{"compound": "MgZnBe2Se4", "space_group": "I-4", "method": "SG4", "hole effective mass (harmonic mean over directions) [mₑ]": 0.480, "VRH shear modulus G [GPa]": 31.04, "modulus of elasticity (Hill average) [GPa]": 80.66, "frequency of the highest optical mode at Γ in the computed cell [cm-1]": 522.1, "mixing enthalpy with respect to I-42d MgBeSe2 and I-42d ZnBeSe2 [meV/atom]": 6.461, "νH": 0.299}
{"compound": "Ca2BiIO6", "space_group": "R3", "method": "r2SCAN", "hole effective mass (harmonic mean over directions) [mₑ]": 0.395}
{"compound": "Na2HgSnSe3S", "space_group": "P1", "method": "r2SCAN", "hole effective mass (harmonic mean over directions) [mₑ]": 0.592, "VRH shear modulus G [GPa]": 7.03, "modulus of elasticity (Hill average) [GPa]": 19.38, "frequency of the highest optical mode at Γ in the computed cell [cm-1]": 330.4, "mixing enthalpy with respect to I-4 Na2HgSnSe4 and I-4 Na2HgSnS4 [meV/atom]": 0.733, "νH": 0.379}
{"compound": "BaSrCa2O8", "space_group": "C2/m", "method": "r2SCAN+D3(BJ)", "remark": "doubtful", "hole effective mass (harmonic mean over directions) [mₑ]": 2.022}
{"compound": "La3O4I", "space_group": "P4/mmm", "method": "SG4", "remark": "doubtful", "hole effective mass (harmonic mean over directions) [mₑ]": 2.182}
{"compound": "MgCdZnS3", "space_group": "P3m1", "method": "r2SCAN", "hole effective mass (harmonic mean over directions) [mₑ]": 0.518}
{"compound": "Cd2Zn2STe3", "space_group": "P3m1", "method": "SCAN", "hole effective mass (harmonic mean over directions) [mₑ]": 0.222}
{"compound": "Li2TlNO4", "space_group": "I-42m", "method": "r2SCAN", "remark": "doubtful", "hole effective mass (harmonic mean over directions) [mₑ]": 0.687}
{"compound": "LiSrCuF6", "space_group": "P312", "method": "LDA", "remark": "doubtful", "hole effective mass (harmonic mean over directions) [mₑ]": 5.162}
{"compound": "Ga2Al3N5", "space_group": "R3m", "method": "PBEsol", "hole effective mass (harmonic mean over directions) [mₑ]": 0.564}
{"compound": "Zr2Pt2AlSb", "space_group": "I-42d", "method": "r2SCAN+rVV10", "remark": "doubtful", "hole effective mass (harmonic mean over directions) [mₑ]": 1.126}
{"compound": "CaCdHf2O6", "space_group": "Imm2", "method": "r2SCAN+D3(BJ)-ATM", "remark": "doubtful", "hole effective mass (harmonic mean over directions) [mₑ]": 1.077}
{"compound": "LaBiAl2O6", "space_group": "I4mm", "method": "PBEsol+D3(BJ)", "remark": "doubtful", "hole effective mass (harmonic mean over directions) [mₑ]": 1.104}
{"compound": "MgCd2WN4", "space_group": "I-42m", "method": "BLYP", "hole effective mass (harmonic mean over directions) [mₑ]": 2.406}
{"compound": "MgHgS2", "space_group": "R-3m", "method": "r2SCAN", "hole effective mass (harmonic mean over directions) [mₑ]": 1.054, "stiffness matrix element C11 [GPa]": 60.60, "stiffness matrix element C12 [GPa]": 26.23, "stiffness matrix element C13 [GPa]": 31.30, "stiffness matrix element C33 [GPa]": 209.1}
{"compound": "GePb2Te3", "space_group": "P-3m1", "method": "HLE17", "remark": "doubtful", "hole effective mass (harmonic mean over directions) [mₑ]": 0.145}
{"compound": "LaYSc2Ge2O10", "space_group": "C2", "method": "WC", "hole effective mass (harmonic mean over directions) [mₑ]": 1.110}
{"compound": "lithium hafnium chloride", "space_group": "R-3", "method": "LDA (VWN)", "hole effective mass (harmonic mean over directions) [mₑ]": 1.680}
{"compound": "magnesium indium telluride", "space_group": "I4/m", "method": "PBEsol", "hole effective mass (harmonic mean over directions) [mₑ]": 0.482, "VRH shear modulus G [GPa]": 11.82, "modulus of elasticity (Hill average) [GPa]": 29.17, "stiffness matrix element C11 [GPa]": 28.52, "stiffness matrix element C12 [GPa]": 9.67}
{"compound": "HgPbS2", "space_group": "Cm", "method": "r2SCAN+rVV10", "hole effective mass (harmonic mean over directions) [mₑ]": 0.747}
{"compound": "Mg4HgSe2Te3", "space_group": "Imm2", "method": "r2SCAN+rVV10", "hole effective mass (harmonic mean over directions) [mₑ]": 0.472}
{"compound": "Ag2CuSbS4", "space_group": "I-4", "method": "TASK", "hole effective mass (harmonic mean over directions) [mₑ]": 0.355}
{"compound": "TlLaSTe", "space_group": "R3m", "method": "PBEsol", "hole effective mass (harmonic mean over directions) [mₑ]": 0.308, "VRH shear modulus G [GPa]": 17.80, "modulus of elasticity (Hill average) [GPa]": 45.59, "stiffness matrix element C11 [GPa]": 65.11, "stiffness matrix element C12 [GPa]": 22.36}
{"compound": "B7P2As3Sb2", "space_group": "R3m", "method": "GFN1-xTB (tight binding)", "hole effective mass (harmonic mean over directions) [mₑ]": 0.221}
{"compound": "B2PN", "space_group": "I-42d", "method": "vdW-DF2", "hole effective mass (harmonic mean over directions) [mₑ]": 0.928}
{"compound": "ZrGe2O6", "space_group": "P-31m", "method": "PBEsol", "remark": "doubtful", "hole effective mass (harmonic mean over directions) [mₑ]": 1.884}
{"compound": "SrSnSe2", "space_group": "Cm", "method": "r2SCAN-L", "hole effective mass (harmonic mean over directions) [mₑ]": 0.166}
{"compound": "CdZn3S3Se", "space_group": "Pmm2", "method": "r2SCAN+D3(BJ)", "hole effective mass (harmonic mean over directions) [mₑ]": 0.373}
{"compound": "Ga4AlSb4As", "space_group": "Imm2", "method": "rMS-RPBEl", "remark": "doubtful: the gap is so narrow that the bands may be inverted", "hole effective mass (harmonic mean over directions) [mₑ]": 0.059}
{"compound": "MgBe5S2Te4", "space_group": "P3m1", "method": "PBEsol", "hole effective mass (harmonic mean over directions) [mₑ]": 0.417, "VRH shear modulus G [GPa]": 29.74, "modulus of elasticity (Hill average) [GPa]": 76.72, "stiffness matrix element C11 [GPa]": 107.4, "stiffness matrix element C12 [GPa]": 36.95}
{"compound": "Ga5P4Sb", "space_group": "I-4", "method": "PBEsol", "hole effective mass (harmonic mean over directions) [mₑ]": 0.188, "VRH shear modulus G [GPa]": 47.66, "modulus of elasticity (Hill average) [GPa]": 118.4, "stiffness matrix element C11 [GPa]": 130.6, "stiffness matrix element C12 [GPa]": 44.18}
{"compound": "MgZn3SeTe3", "space_group": "R3m", "method": "r2SCAN", "hole effective mass (harmonic mean over directions) [mₑ]": 0.284}